LAK on r2SCAN geometries predicts that an In atom (bonded to 4 O and 1 H; to 6 O without the defect; 1.91 Å from the defect) at an O vacancy holding one H (charge -1; as H on metal; the missing O was bonded to 3 In and 1 Zn; nearest metals In at 2.1 Å, Zn at 2.3 Å, In at 2.5 Å, In at 2.8 Å and Ga at 3.0 Å) in InGaZnO4 in the amorphous state (remark: such values missed their lab check, which had only other elements; a learned potential made the glass; it may ionize in a larger cell; metals trap two of the electrons, and in HSE06 such forms are almost never as stable as charge +1; includes a lasting rearrangement of the glass; the sign means little, as η is near 1) has a ¹¹⁵In nuclear quadrupole coupling constant (C_Q) of -247 MHz.